We ran r2SCAN on intermetallic Y₃HfIr₄ (P4/mmm) and found that its net magnetic moment is 0.00 μB/atom. We ran r2SCAN on intermetallic Lu₅Pd₂Bi (103) (I4/mcm) and found that its surface energy is 1.13 J/m2. When BiMgO3 (R3) is calculated with r2SCAN+rVV10, the density is 7.49 g/cm³, the energy above competing phases is 75 meV/atom and the cohesive energy is 4.42 eV/atom. We ran HSE06 with spin-orbit coupling where it matters, averaged at 300 K, over all directions on Zn₂Sn₂Sb₃P (C2) and found that its mean hole mass in HSE06 is 0.20 mₑ. We ran r2SCAN+U on CaFe₃Si₄O₁₂ (C2) and found that its density is 3.80 g/cm³ and its energy above competing phases is 7 meV/atom. We ran r2SCAN+U+rVV10 on VReOF₅·4H₂O (P2₁) and found that its volume is 8.9 Å³/atom. When a (0001) slab of cobalt platinum telluride (Co₂PtTe₆) (P3̄1m) (no spin) is calculated with PBEsol, the surface energy is 0.25 J/m2. When CaIrGe2 (Immm) is calculated with r2SCAN, the volume is 19.4 Å³/atom. When interstitial Al (Alᵢ) in tantalum gallium carbide (Ta₄GaC₃) (P6₃/mmc) is calculated with r2SCAN (remark: with one Ga atom pushed out of its site), the voltage for one added Al atom is -0.73 V and the volume that one added Al atom takes up is 11.9 Å³. We ran r2SCAN+rVV10 on Rb₂Pt(CN)₄ (110) (Imma) and found that its surface energy is 0.32 J/m2. We ran r2SCAN+rVV10 on a (102) slab of lithium cadmium gallium sulfide (LiCd₂GaS₄) (I4̄2m) and found that its ionization energy is 6.19 eV. We ran the study of doping limits (r2SCAN, against HSE06's band edges) on cadmium zinc sulfide (Cd₂ZnS₃) (Imm2) and found that its n-type doping limit below the conduction-band bottom is -0.61 eV, its p-type doping limit above the valence-band top is -0.07 eV and its higher doping limit is -0.07 eV. We ran r2SCANh on Ca₁₆HfGe₁₅O₄₈ (P1̄) and found that its calculated band gap is 4.01 eV. When cesium calcium selenide (Cs₂CaSe₂) (Ibam) is calculated with the study of doping limits (r2SCAN+rVV10, against HSE06's band edges), the n-type doping limit below the conduction-band bottom is -0.23 eV, the p-type doping limit above the valence-band top is 0.15 eV and the lower doping limit is -0.23 eV. We ran HSE06 on bismuth magnesium titanium oxide (Bi₂MgTiO₆) (R3) and found that its calculated least direct gap is 4.07 eV and its calculated band gap with spin-orbit coupling is 3.66 eV. We ran the study of doping limits (r2SCAN, against HSE06's band edges) on copper cadmium indium selenide (Cu₂CdIn₂Se₅) (C222₁) and found that its p-type doping limit above the valence-band top is 0.21 eV and its n-type doping limit below the conduction-band bottom is -0.18 eV. When intermetallic YHf₂In₄ (I4/mmm) is calculated with r2SCAN+rVV10, the shear modulus is 53 GPa and the Young's modulus is 133 GPa. We ran r2SCAN+rVV10 on HfB12 (Fm-3m) and found that its net magnetic moment is 0.00 μB/atom. When lead titanium vanadium oxide (Pb₁₆Ti₁₅VO₄₈) (I4/mmm) is calculated with r2SCANh, the formation energy is -2.50 eV/atom. We ran r2SCAN on intermetallic Y₂Pd₃Ga₄ (Cmce) and found that its volume is 18.0 Å³/atom. When magnesium nickel oxide (Mg₃NiO₄) (R3̄m) is calculated with r2SCAN+U, the formation energy is -2.60 eV/atom. When calcium chromium oxide (Ca₃Cr₂O₇) (Cmc2₁) is calculated with r2SCAN, the shear modulus is 83 GPa and the Young's modulus is 214 GPa. We ran r2SCAN on intermetallic NbW₄ (111) (C2/m) and found that its work function is 4.69 eV. We ran r2SCAN on a (101̄1) slab of niobium aluminum carbide (Nb₃AlC₂) (P6₃/mmc) and found that its surface energy is 2.36 J/m2. We ran r2SCAN+rVV10 on MgTe₂O₅ (Pbcn) and found that its shear modulus is 42 GPa and its Young's modulus is 104 GPa. We ran r2SCAN+rVV10 on LiGa₃As₂Te₂ (001) (P4̄m2) (remark: may be polar) and found that its surface energy is 0.66 J/m2. We ran r2SCAN on a neutral Nb-site vacancy (V_Nb) in barium zinc niobium oxide (Ba₃ZnNb₂O₉) (P3̄m1) (Nb-rich) and found that its formation energy is 13.70 eV. We ran the study of a defect (r2SCAN, against HSE06's band edges) on interstitial Se (Seᵢ) in indium antimonide (InSb) and found that its defect's formation energy in mid-gap, under the growth that favours it is 1.55 eV and its interstitial's formation energy in mid-gap, from its element is 0.68 eV. When In₃O₃N (R3̄m) is calculated with DD-RSH-CAM, the calculated band gap by DD-RSH-CAM is 1.96 eV. When a (110) slab of cobalt titanium germanide (Co₂TiGe) (Fm3̄m) is calculated with RPBE, the adsorption energy of whole NH3 in RPBE is -0.85 eV. When CuAu-I Ga₀.₅Al₀.₅As is calculated with r2SCAN+rVV10, the net magnetic moment is 0.00 μB/atom. We ran r2SCAN on a (110) slab of lutetium yttrium manganese oxide (Lu₈Y₇MnO₂₄) (C2/m) and found that its surface energy is 1.04 J/m2.